gaseous triazole, name: 1,2,4-triazole
functional: ωB97M-V//ωB97X-D3(BJ)
weight of C-centered 2p orbitals in the vertical-ionization hole orbital: 52 %
weight of N-centered 2p orbitals in the vertical-ionization hole orbital: 47 %
r_rms of the orbital vacated on vertical ionisation: 1.5 angstrom

gaseous HfEtCl3, name: trichloro(ethyl)hafnium
functional: ωB97M-V//ωB97X-D3(BJ)
weight of C-centered 2p orbitals in the vertical-ionization hole orbital: 62 %
weight of Hf-centered 5d orbitals in the vertical-ionization hole orbital: 14 %
weight of H-centered 1s orbitals in the vertical-ionization hole orbital: 12 %
r_rms of the orbital vacated on vertical ionisation: 1.6 angstrom

gaseous CuCp(thf), name: (cyclopentadienyl)(tetrahydrofuran)copper
functional: ωB97M-V//ωB97X-D3(BJ)
weight of C-centered 2p orbitals in the vertical-ionization hole orbital: 76 %
weight of Cu-centered 3d orbitals in the vertical-ionization hole orbital: 21 %
r_rms of the orbital vacated on vertical ionisation: 1.8 angstrom

gaseous AlHMeCl, name: chlorohydrido(methyl)aluminium
functional: ωB97M-V//ωB97X-D3(BJ)
weight of C-centered 2p orbitals in the vertical-ionization hole orbital: 38 %
weight of Cl-centered 3p orbitals in the vertical-ionization hole orbital: 26 %
weight of H-centered 1s orbitals in the vertical-ionization hole orbital: 25 %
weight of Al-centered 3p orbitals in the vertical-ionization hole orbital: 6 %
r_rms of the orbital vacated on vertical ionisation: 2.0 angstrom

gaseous ZnMe2(NH3), name: amminedimethylzinc
functional: ωB97M-V//ωB97X-D3(BJ)
weight of C-centered 2p orbitals in the vertical-ionization hole orbital: 86 %
weight of C-centered 2s orbitals in the vertical-ionization hole orbital: 7 %
fraction of the orbital vacated by vertical ionization not spanned by the occupied free-atom shells: 4 %
r_rms of the orbital vacated on vertical ionisation: 2.0 angstrom

gaseous Li(allyl), name: (allyl)lithium
functional: ωB97M-V//ωB97X-D3(BJ)
weight of C-centered 2p orbitals in the vertical-ionization hole orbital: 96 %
r_rms of the orbital vacated on vertical ionisation: 1.8 angstrom

gaseous GeMe3(OPh), name: trimethyl(phenoxy)germane
functional: ωB97M-V//ωB97X-D3(BJ)
weight of C-centered 2p orbitals in the vertical-ionization hole orbital: 81 %
weight of O-centered 2p orbitals in the vertical-ionization hole orbital: 16 %
r_rms of the orbital vacated on vertical ionisation: 2.0 angstrom

gaseous GaMe(hfac), name: (hexafluoroacetylacetonato)(methyl)gallium
functional: ωB97M-V//ωB97X-D3(BJ)
weight of C-centered 2p orbitals in the vertical-ionization hole orbital: 68 %
weight of O-centered 2p orbitals in the vertical-ionization hole orbital: 23 %
weight of F-centered 2p orbitals in the vertical-ionization hole orbital: 5 %
r_rms of the orbital vacated on vertical ionisation: 1.9 angstrom